Computed values

Q: What does PBEsol give for AgZnPS4 (I-4)?
A: The electron band mass is 0.36 mₑ.

Q: What does PBEsol give for NiBa2F6 (P-3m1, trigonal) (remark: doubtful)?
A: The electron band mass is 4.55 mₑ.